First-principles data

a-InGaZnO (In:Ga:Zn = 3:2:1), O atom (bonded to 3 In and 1 Ga; 2.46 Å from the defect) at an O vacancy with one H 2.8 Å away (charge -1; as H on metal; the missing O was bonded to 4 In; the metals nearest to the vacant site are In at 1.7 Å, In at 2.0 Å, In at 2.2 Å, In at 2.4 Å and Ga at 3.4 Å) | HSE06 on r2SCAN geometries (remark: such values missed their lab check; a learned potential made the glass; it may ionize in a larger cell; metals trap two of the electrons, and in HSE06 such forms are almost never as stable as charge +1; the sign means little, as η is near 1) | quadrupole coupling C_Q of ¹⁷O: -2.37 MHz
amorphous gallium-zinc oxide (1:1 Ga:Zn), O atom (bonded to 2 Ga and 1 Zn; to 2 Ga and 2 Zn without the defect; 3.46 Å from the defect) at interstitial H (charge +1; as a hydroxyl; nearest metals Ga at 2.4 Å, Zn at 2.4 Å, Ga at 2.7 Å, Ga at 2.7 Å and Zn at 2.9 Å) | LAK on r2SCAN geometries (remark: such values missed their lab check; a learned potential made the glass; includes a lasting rearrangement of the glass) | quadrupole coupling C_Q of ¹⁷O: 4.76 MHz
amorphous Ga-Zn oxide (Ga:Zn = 5:1), O atom (bonded to 2 Ga and 2 Zn; 2.85 Å from the defect) at an O vacancy holding one H (charge -1; as H on metal; the missing O was bonded to 3 Ga; nearest metals Ga at 1.6 Å, Ga at 2.1 Å, Ga at 2.2 Å, Zn at 3.2 Å and Ga at 3.6 Å) | r2SCAN meta-GGA (remark: such values missed their lab check; a learned potential made the glass; metals trap two of the electrons) | quadrupole coupling C_Q of ¹⁷O: 2.87 MHz | field-gradient asymmetry η: 0.72
a-InGaZnO (In:Ga:Zn = 3:1:1), O atom (bonded to 1 In, 1 Ga and 1 Zn; 2.92 Å from the defect) at an O vacancy (charge 0; the missing O was bonded to 4 In; nearest metals In at 1.8 Å, In at 2.1 Å, In at 2.4 Å, In at 2.6 Å and In at 3.8 Å) | r2SCAN meta-GGA (remark: such values missed their lab check; a learned potential made the glass) | quadrupole coupling C_Q of ¹⁷O: 4.58 MHz | field-gradient asymmetry η: 0.75
amorphous gallium-zinc oxide (2:1 Ga:Zn), O atom (neighbours Ga at 1.86 Å (which has 5 O), Ga at 1.87 Å (5 O), Zn at 1.93 Å (4 O); 3.87 Å from the defect) at an O vacancy holding one H (charge +1; as H on metal; the missing O was bonded to 3 Ga; nearest metals Ga at 1.6 Å, Ga at 2.2 Å, Ga at 2.7 Å, Zn at 3.2 Å and Ga at 3.5 Å) | r2SCAN meta-GGA (remark: such values missed their lab check; a learned potential made the glass) | quadrupole coupling C_Q of ¹⁷O: 4.66 MHz | field-gradient asymmetry η: 0.39
a-InGaZnO (In:Ga:Zn = 2:1:3), O atom (bonded to 2 In and 2 Zn; 2.66 Å from the defect) at an O vacancy (charge +2; the missing O was bonded to 1 In and 3 Zn; nearest metals Zn at 1.9 Å, Zn at 2.1 Å, In at 2.5 Å, Zn at 2.6 Å and Zn at 3.1 Å) | HSE06 on r2SCAN geometries (remark: such values missed their lab check; a learned potential made the glass) | quadrupole coupling C_Q of ¹⁷O: -2.25 MHz
amorphous indium-gallium oxide (2:1 In:Ga), O atom (bonded to 2 In and 2 Ga; 3.41 Å from the defect) at an O vacancy holding one H (charge -1; as H on metal; the missing O was bonded to 1 In and 2 Ga; nearest metals In at 1.7 Å, Ga at 1.9 Å, Ga at 2.4 Å, In at 3.2 Å and Ga at 3.4 Å) | LAK on r2SCAN geometries (remark: such values missed their lab check; a learned potential made the glass; it may ionize in a larger cell; metals trap two of the electrons, and in HSE06 such forms are almost never as stable as charge +1) | quadrupole coupling C_Q of ¹⁷O: 1.75 MHz
amorphous In-Ga-Zn oxide (In:Ga:Zn = 2:3:1), O atom (bonded to 3 Ga at 1.86 to 1.89 Å), defect-free, quenched sample 5 | HSE06 on r2SCAN geometries (remark: such values missed their lab check; a learned potential made the glass) | quadrupole coupling C_Q of ¹⁷O: 4.65 MHz